DFT results

Formula, Space group, System, Method, Remark, Result
brannerite-type ZnV2O6, -, -, r2SCAN meta-GGA, -, centre of the most intense infrared absorption band 523 cm-1; IIR of the strongest band 4578 km/mol; sum of infrared (IR) band intensities 11146 km/mol; highest infrared-active longitudinal optical mode frequency 987 cm-1
monoclinic BaF4, "P21/m, no. 11", -, r2SCAN meta-GGA, -, effective LO phonon energy ħω_LO 38 meV
trigonal LaGaTeO6, "P-31c, no. 163", -, r2SCAN meta-GGA, -, electronic contribution to the dielectric constant 3.66; lattice contribution to the static dielectric constant 10.7; RI 1.91; linear birefringence 0.042; normal-incidence reflectance below the band gap 0.098; electronic part of the polarisability (αel) 13.5 Å³ per formula unit
olivine Mg2SiO4, -, "O 1s XPS peak, reference: IrO2, in space group 136", r2SCAN meta-GGA, -, BE relative to the VBM 528.87 eV; core-level shift -1.13 eV; ΔBE (initial-state contribution) -4.03 eV; final-state contribution to the core-level shift 2.89 eV
orthorhombic KTl4I5, "Immm, no. 71", -, r2SCAN+rVV10, without LO-TO splitting, highest-frequency Γ mode without LO–TO splitting 120 cm-1
Ca5Al2Sb6, Pbam, at 300 K, r2SCAN+rVV10, -, median free path ℓ of the phonons that carry heat 24 nm; median vg (heat carriers) 2.1 km/s; median relaxation time of heat-carrying phonons 11 ps
BaCaTe2, R-3m, -, HSE06 with spin–orbit coupling, -, ratio of electrical conductivity to relaxation time at 900 K without doping 5.8e-05 ×10¹⁸ per Ω m s
triclinic K2ZnSb(SH)S3, "P-1, no. 2", n-type carriers, r2SCAN with spin–orbit coupling, -, "S (300 K, doping 1e+18 cm⁻³) -550 μV/K; S (300 K, doping 1e+19 cm⁻³) -356 μV/K; S (300 K, doping 1e+20 cm⁻³) -192 μV/K; S (300 K, doping 1e+21 cm⁻³) -64 μV/K"